r2SCAN gives Y_Ca in tetragonal ordered Sr0.8Ca0.2O (space group I4/m) (1 of 4 replaced) a ΔE_sub of 0.21 eV.
PBEsol predicts that the (0 0 1) facet of orthorhombic WTa2 (space group Cmcm) (thickness t = 9.2 Å) has a work function of 4.89 eV.